First-principles data

SrCsTeCl (P4/nmm)
functional: HSE06, on the structure from r2SCAN+rVV10, of the electrons alone, at long wavelengths
refractive index from the HSE06 hybrid functional: 1.926
Δn (HSE06): 0.106

Be2PdS3 (P42/mmc)
functional: HSE06, on the structure from HSEsol, of the electrons alone, at long wavelengths
refractive index from the HSE06 hybrid functional: 2.606
Δn (HSE06): 0.076

Ag2RbPO4 (I-42m)
functional: HSE06, on the structure from HSE06, of the electrons alone
refractive index from the HSE06 hybrid functional: 1.761
Δn (HSE06): 0.025

LiAlO2 (I-42d)
functional: HSE06, on the structure from HSE06, of the electrons alone
refractive index from the HSE06 hybrid functional: 1.619
Δn (HSE06): 0.017
experiment: LiAlO2 (phase not stated): refractive index 1.624 (at 589 nm, in the basal plane)

NaLaS2 (R-3m)
functional: HSE06, on the structure from r2SCAN+rVV10, of the electrons alone
refractive index from the HSE06 hybrid functional: 2.159
Δn (HSE06): 0.228